Calculated properties

compound & space group & system & experiment & functional & remark & result \\
\hline
short-circuited Rh(110)/Hf₀.₅Zr₀.₅O₂(100)/Rh(110) capacitor with a tetragonal (P42/nmc) film & - & 8 cation planes thick, ordered alloy, clamped to the polar phase's lattice, pseudocubic indices, fourfold axis in the plane along the polar phase's long axis, fcc Rh strained to fit the film, abrupt single-domain model & - & PBEsol with a finer k-mesh on r2SCAN+rVV10 geometries & not checked against measurements; the film didn't stay uniform, so its phase and any polarization are only the starting ones & energy relative to the same capacitor with a polar film 60 meV per formula unit \\
a-Ga-Zn-O (cation ratio Ga:Zn = 2:1) & - & H atom (of a hydroxyl; nearest O at 0.975 and 1.93 Å; its O has Ga at 1.91 Å (which has 5 O), Zn at 1.94 Å (4 O)) at interstitial H (charge +1; as a hydroxyl; nearest metals Zn at 2.3 Å, Ga at 2.4 Å, Ga at 2.9 Å, Zn at 3.0 Å and Ga at 3.1 Å) & - & LAK on r2SCAN geometries & such values missed their lab check, which had only other elements; a learned potential made the glass; includes a lasting rearrangement of the glass & quadrupole coupling C_Q of ²H 0.262 MHz; field-gradient asymmetry η 0.12 \\
bixbyite In2O3 & Ia-3 & interstitial Ni, charge +2, 2 unpaired electrons, no free-carrier scattering, 1e20 defects/cm³ & - & r2SCAN + T-matrix and Boltzmann transport & this method missed its lab check on dopants that give free carriers; the defect's scattering is probably a little low; leaves out scattering by the defect's spin or reorientation & lattice thermal conductivity at 300 K (free paths limited by boundaries to 20 nm) 3.31 W/(m K); lattice thermal conductivity at 300 K (free paths limited by boundaries to 100 nm) 5.35 W/(m K); lattice thermal conductivity at 300 K (free paths limited by boundaries to 1000 nm) 9.02 W/(m K) \\
OsSi & Pm-3m & free-standing 0.48 nm diameter [110] nanowire, 6 atoms per repeat, as Os3Si3 & undoped OsSi (P213): band gap 0.34 eV (direct) & PBEsol on rescaled r2SCAN geometries & partly reconstructed from the ideal cut & calculated band gap 0.10 eV \\
reaction Ru(tmm)(CO)3* → Ru(CH2C(CH)CH2)(CO)3* + H* on Ru(10-15) precovered with 11.8 H per nm² & - & 1.69 nm² cell, tmm: trimethylenemethane & - & harmonic transition-state theory on optB88-vdW//rev-vdW-DF2 & the same calculation in rev-vdW-DF2 missed its lab check on clean surfaces' barriers; a ligand is bound by another atom than usual; may be too fast, as any rise to the separated fragments isn't counted & log10 of the forward rate constant in s⁻¹ (200 °C) 1.8; log10 of the forward rate constant in s⁻¹ (300 °C) 3.7; log10 of the forward rate constant in s⁻¹ (400 °C) 5.1 \\
amorphous 2:3:1 indium-gallium-zinc oxide & - & nearest metal to an H on metal at interstitial H (charge -1) & - & HSE06 ΔSCF on r2SCAN geometries & not checked against measurements; a learned potential made the glass; most sites include a lasting rearrangement of the glass; most sites probably have a lower form & scatter (1σ) of the core-level Ga 2p binding-energy shift (over 15 sites where that is Ga) 0.28 eV \\
zinc blende SiGe & - & substitutional tungsten on the silicon site (W_{Si}), an ordered alloy, charge 0, spin 1, about Td symmetry, nucleus: W with 4 Ge at 2.48 to 2.49 Å, part of the defect and with the most spin & - & DD-PBE0 on HSE06 geometries & transition-metal guests' couplings missed their lab check; the orbital term is left out, and may be large; the isotropic part lacks core polarization & axial ¹⁸³W hyperfine coupling b (A∥ = a + 2b) 0.00 MHz \\
hydroxyl-terminated α-Al₂O₃(0001) at a bridging OH coverage of 15.3 nm⁻² & - & O atom (in a molecule with no bond to the surface; bonded to H and O; accepting an H bond from O) of intact adsorbed H2O2, coverage 0.73 per nm² & - & r2SCAN+rVV10 & - & bond length O-H 0.97 Å; bond length O-O 1.45 Å; hydrogen-bond length from H to its acceptor (accepted from O) 1.94 Å; height above the adsorbate-free surface's top heavy atom 2.7 Å \\
unsupported (101) nanosheet comprising 6 cationic layers of t-Hf₀.₅Zr₀.₅O₂ (P42/nmc) & - & indexed on a 3.6 × 3.6 × 5.2 Å cell, Hf and Zr in alternate planes, with 2 H2O taken up on each face, doped with 2 N for O and 1 O vacancy per 45 Å² cell, dopants in the middle layers & - & PBEsol on r2SCAN+rVV10 geometries & not checked against measurements & solution energy (taking up NH3 and giving off H2O) 2.402 eV per N \\
a-Ga-Zn-O (cation ratio Ga:Zn = 1:2) & - & Ga atom (with a share of the trapped electrons; neighbours O at 1.83, 1.85 and 1.88 Å; nearest metal Zn at 2.70 Å; 1.62 Å from the defect) at an O vacancy (charge 0; the missing O was bonded to 1 Ga and 2 Zn; nearest metals Zn at 1.6 Å, Zn at 1.6 Å, Ga at 1.6 Å, Zn at 3.3 Å and Zn at 3.4 Å) & - & HSE06 on r2SCAN geometries & such values missed their lab check; a learned potential made the glass; the sign means little, as η is near 1 & quadrupole coupling C_Q of ⁷¹Ga -5.7 MHz; field-gradient asymmetry η 0.99 \\
vapor-phase oxidative addition (OA) step RhH(CO)₃ + Cl₂ → RhHCl₂(CO)₃ & - & - & - & CCSD(T)//ωB97X-D3(BJ) & the same calculation in ωB97M-V missed its lab check on transition metals' reaction enthalpies; the path may end in a higher isomer of the product & reaction enthalpy at 298 K -214.6 kJ/mol \\
Co_i in amorphous MgAl₂O₄ & - & charge 0, mean over cells & - & r2SCAN+rVV10 on r2SCAN geometries & not checked against measurements; a learned potential made the glass; charge or spin leaves the guest in some cells & barrier to migrate 10 Å from its lowest site 2.21 eV \\
reaction Al(N(CH3)2)(Me-amd)* → Al(Me-amd)* + N(CH3)2* on Al-terminated Ni2Al3(10-11) & - & Me-amd: N,N'-dimethylacetamidinate & - & harmonic transition-state theory on RPBE//rev-vdW-DF2 & - & log10 of the forward rate constant in s⁻¹ (200 °C) 2.9; log10 of the forward rate constant in s⁻¹ (300 °C) 4.5; log10 of the forward rate constant in s⁻¹ (400 °C) 5.7; log10 of the backward rate constant in s⁻¹ (300 °C, per site at unit coverages) 6.3 \\
cubic boron monoarsenide & F4̄3m & substitutional zirconium on the boron site (Zr_{B}), charge +1, Zr relaxed off the site & - & r2SCAN + T-matrix & not checked against measurements & lowest resonant phonon-scattering frequency (sharp or broad, from the scattering phase shifts) 3.3 THz \\
reaction Co(tmeda)Cl2* → Co(CH3N(CH2)CH2CH2N(CH3)CH3)Cl2* + H* on Si-terminated CoSi2(111) precovered with 8.1 H per nm² & - & 1.49 nm² cell, tmeda: tetramethylethylenediamine & - & RPBE//rev-vdW-DF2 & an adsorbed state may be short-lived; it may split as it lands; the layer has a lower arrangement that the search missed; the barrier may be far too high, as the path may not begin at the reactant's lowest pose & activation barrier from the adsorbed reactant 2.34 eV \\
sulfur-doped GaAlAs₂ (P-4m2) containing 3.4×10²⁰ cm⁻³ of substitutional S_As (1.56% of that sublattice) & - & ordered alloy, periodic array of neutral dopants, at the undoped r2SCAN lattice, no spin-orbit coupling & - & TASK on r2SCAN geometries & not checked against measurements & Fermi level above the conduction band edge (undoped host with as many electrons in rigid bands) 0.369 eV; density of states at the Fermi level (undoped host with as many electrons in rigid bands) 2.9e+21 per eV per cm³ \\